First-principles data

When a neutral lithium self-interstitial in Li₂MnTeO₆ (No. 5) (30-site supercell) is calculated with mBEEF, the total magnetic moment per cell is 8 μB and the max. atomic spin moment ms is 2.627 μB.

When oxygen-site chlorine (site 5 of 7) in SrV₂P₄O₁₄ (No. 2) (1 out of 28) is calculated with PBEsol (remark: doubtful: two programs disagree under PBEsol), the total magnetic moment per cell is 9 μB.

We ran PBEsol on zirconium-site copper (4-fold site) in Zr₃GeO₈ (No. 121) (1 out of 12) and found that its total magnetic moment per cell is 1 μB and its max. atomic spin moment ms is 0.426 μB.

We ran PBEsol+SOC on a neutral Cu-on-Si antisite (site 1 of 2) in CuGaSi2O6 (R3) (40-atom cell) and found that its total magnetic moment per cell is 2.989 μB, its max. atomic spin moment ms is 0.606 μB and its max. abs. orbital moment on a single atom is 0.112 μB.